Computed values

| Formula | Symmetry | Method | Remark | Energy to give off solid S [eV per S atom] |
|---|---|---|---|---|
| GaIn3S4 | R3m, rhombohedral | r2SCAN | the crystal is unstable | 1.37 |